First-principles data

With rSCAN, we obtain for pyrochlore Ru2Lu2O7 a D(E) averaged from about 0.4 eV below to about 0.4 eV above E_F of 0.233 states/eV per atom, a near-E_F spin polarization of -94.96 % and a highest spin moment of any atom of 1.605 μB.
Calculations on ordered Mg0.5Cd0.5Se [P4/mmm, tetragonal] with BEEF-vdW yield a D(E) averaged from about 0.2 eV below to about 0.2 eV above E_F of 0.159 states/eV per atom and an avg. Fermi velocity v_F of 2.864 10⁵ m/s.